- Ru at the coincidence interface of Rh(111) with Si-terminated 3C-SiC(111), one solute atom per 0.75 nm², matched at 4:3 surface cells, rotated by 30°, SiC strained by 0.7% and 0.7%: DFT-r2SCAN (remark: not checked against measurements; an idealized interface, with no sites tried inside the SiC; the conductor would break within itself first; includes a transfer of charge that parted faces wouldn't have) surface segregation energy, substitutional solute in bulk Rh to the SiC fracture surface, negative if bound 0.09 eV
- Mn at the coincidence interface of Rh(111) with TiN(001), one solute atom per 1.00 nm², matched at 16:11 surface cells, rotated by 4.3°, TiN strained by 2.4% and -0.8%: DFT-r2SCAN (remark: not checked against measurements; an idealized interface, with no sites tried inside the TiN; the host has moments that may be an artifact) solute free-surface segregation energy, Rh fracture surface vs bulk Rh substitutional site (negative if favourable) -0.29 eV